Formula  Case  Method  Remark  C_Q(⁶⁷Zn) [MHz]  EFG asymmetry parameter η
underdense amorphous InGaZnO$_4$ of density 5.53 g/cm³  Zn atom (neighbours O at 1.92, 1.96 and 2.15 Å; H at 1.61 Å; nearest metal Zn at 2.83 Å; 1.61 Å from the defect) at interstitial H (charge -1; as H on metal; nearest metals Zn at 1.6 Å, Zn at 1.7 Å, Zn at 2.9 Å, Zn at 3.1 Å and In at 3.3 Å)  DFT-r2SCAN  such values missed their lab check; a learned potential made the glass; usually not the lowest form at this charge  24.6  0.56